DFT results

Task: estimate the PET-OMat-S (machine-learned potential) result for InGa4AlSb6 (space group Cm).
Answer: shear modulus (VRH average) 25.59 GPa, VRH-averaged elastic modulus E 63.86 GPa, Poisson's ratio (Voigt–Reuss–Hill average) 0.248, theoretical Vickers hardness (H$_v$, empirical model) 3.864 GPa, speed of sound (longitudinal, polycrystalline) 3.860 km s⁻¹ and S-wave velocity of the polycrystalline material 2.235 km s⁻¹

Task: estimate the DFT (PBEsol) result for hexagonal GaMn$_6$Sn (space group P-6m2) (+0.8% axial strain in the [0001] direction).
Answer: average DOS within approximately ±0.2 eV of the Fermi level 1.392 states/eV per atom, spin polarization near the Fermi level 45.21 %, largest single-site spin moment (m$_{max}$) 1.488 μB, E$_{strain}$ 0.570 meV/atom and stress along the uniaxial loading direction (positive for tension) 2.209 GPa

Task: estimate the DFT (r2SCAN) result for Pb2ZrGeO6 (space group Amm2) (remark: without LO-TO splitting).
Answer: maximum zone-center phonon frequency (no LO-TO splitting) 752 cm^-1

Task: estimate the HSE06@PBE result for trigonal LaO$_3$Y (space group P3m1) (at 20 GPa).
Answer: theoretical smallest valence-to-conduction band gap at the same k-point 6.112 eV